DFT results

Q: What does DFT-PBEsol give for cubic zinc-blende Zn₀.₆₇Mg₀.₃₃O with Ti substituted on 2.08% of the cation sites and 2.08% of the cation sites left vacant for charge compensation (zero stress, one Zn₃₀Mg₁₆TiO₄₈ special quasirandom structure (SQS)) (remark: not checked against measurements)?
A: The energy referenced to the wurtzite polymorph is 30.5 meV per formula unit.

Task: estimate the r²SCAN+rVV10 result for layered hexagonal (held flat) Al0.67Sc0.33N with Ga on 16.7% of the cation sites (clamped to the wurtzite phase's (0001) plane at +3% biaxial strain, one quasi-random Al24Sc16Ga8N48 cell) (remark: not checked against measurements).
Answer: energy relative to the wz film 105.8 meV per formula unit

Task: estimate the LAK on r²SCAN geometries result for a Ga atom (neighbours O at 1.79, 1.84 and 1.85 Å; H at 1.63 Å; nearest metal In at 3.11 Å; 1.63 Å from the defect) at an O vacancy holding one H (charge +1; as H on metal; the missing O was bonded to 2 In and 1 Ga; nearest metals Ga at 2.0 Å, In at 2.4 Å, In at 2.7 Å, In at 3.1 Å and In at 3.3 Å) in amorphous 10:1:1 indium-gallium-zinc oxide (remark: such values missed their lab check; a learned potential made the glass; the sign means little, as η is near 1).
Answer: NQCC C_Q for Ga-71 8.6 MHz and EFG asymmetry parameter η 0.95

Task: estimate the ωB97M-V/C-PCM//B3LYP-D4 result for the Si-O bond-breaking reaction in wet etching of As-doped oxide (modeled as a SiF₃-OAs(OH)₂ cluster) by aqueous OH⁻ (extra explicit waters: 3, etchant: 1 M, mechanism: associative) (remark: this method missed its lab check; the change with temperature is unreliable).
Answer: log10 of the pseudo-first-order Eyring rate constant per bond in s⁻¹ at 80 °C and 1 mol/L etchant 1.9

Q: What does scalar-relativistic ωB97M-V give for a neutral S atom interacting with a neutral I atom in vacuum (lowest state identified, atoms colliding head-on, vs. initial relative kinetic energy) (remark: not checked against measurements)?
A: The minimum interatomic separation R_min in a collision at 1 eV is 1.854 Å, the minimum interatomic separation R_min in a collision at 3 eV is 1.775 Å, the minimum interatomic separation R_min in a collision at 10 eV is 1.616 Å, the minimum interatomic separation R_min in a collision at 30 eV is 1.404 Å, the minimum interatomic separation R_min in a collision at 100 eV is 1.114 Å and the minimum interatomic separation R_min in a collision at 300 eV is 0.833 Å.

Task: estimate the DFT-PBEsol result for the band of the antisymmetric C-H stretch of CH3 bonded to O (4 modes per cell) at the reacting site after the step O-H* + Si(nPr)(OMe)3 → O-Si(nPr)(OMe)2* + MeOH on OH-terminated amorphous SiO₂ (4.1 OH nm⁻²) (lateral cell size 1.5 nm²) (remark: such values missed their lab check in r2SCAN+rVV10; one small patch, and a learned potential made the glass; the product may have lower forms).
Answer: intensity-weighted band center in the harmonic approximation 3024 cm-1

Task: estimate the r²SCAN on HSE06 geometries result for Ir on Ga's site in InGaZnO4 (P2/m) (Ga and Zn ordered in rows, charge +1, spin 1/2, about Cs symmetry, nucleus: Ga with 5 O at 1.85 to 2.20 Å, 3.43 Å from the atom with the most spin, mean of 2 alike).
Answer: nuclear quadrupole coupling constant (NQCC) of gallium-69 -13.5 MHz and Voronoi spin population of the atom 0.013 electrons

Task: estimate the r²SCAN+rVV10 result for a Pca2_1 HfO₂ (111) slab in vacuum (5 cation layers) (polar axis along c, 4 O replaced by NH on each surface per 45 Å² cell) (remark: not checked against measurements; sensitive to the arrangement of H; the k-mesh can miss a band edge).
Answer: electron affinity from the bulk CBM at the positive polar surface -0.18 eV and depth of the bulk conduction band minimum below the vacuum level of the negative polar face 1.44 eV

Task: estimate the PBEsol + defect scattering theory result for Al_Au in monoclinic AlAu (#11) (2e Au site with nearest neighbour Al at 2.61 Å (β = 92°)) (remark: not checked against measurements).
Answer: average residual resistivity per at.% over crystal directions, dilute limit 7.25 μΩ cm per at.%

Q: What does DFT-PBEsol give for HfO₂ (polar orthorhombic Pca2₁) doped with Sr on 3.12% of the cation sublattice and charge-balanced by vacancies on 1.56% of O sites ((111) film, +1% biaxial strain, Hf₃₁SrO₆₃ SQS cell, homogeneous polarization switching via Pbcm with O crossing the cation planes) (remark: the same calculation in r2SCAN+rVV10 missed its lab check; real films switch at far lower fields)?
A: The forward-switching intrinsic E_c, from the steepest gradient of the energy–polarization path is 20.4 MV/cm and the intrinsic switching field from the maximum slope of the energy path, backward is 18.5 MV/cm.

Task: estimate the ωB97M-V//ωB97X-D3(BJ) result for gaseous BH(NMe2)2 (name: bis(dimethylamino)borane).
Answer: ΔE_relax (cation, neutral geometry → cation geometry) -0.08 eV

Q: What does HSE06-D3(BJ)//r²SCAN+rVV10 give for the reaction Si3H8(g) + H* → SiH3* + Si2H6(g) (exchange with a surface group; the molecule's Si atom gives one of its own H atoms to the leaving group, and takes the surface's) at a surface Si atom on H-terminated Si(001)-(2×1) under +3.0% biaxial strain (2.51 nm² slab cell) (remark: not checked against measurements)?
A: The activation barrier from the adsorbed state is 1.85 eV, the ΔE_TS with reactants at infinite separation as reference is 1.17 eV, the E_a,rev (from adsorbed products) is 1.86 eV and the overall reaction barrier, maximum energy rise from any state to a subsequent state, including product desorption is 1.85 eV.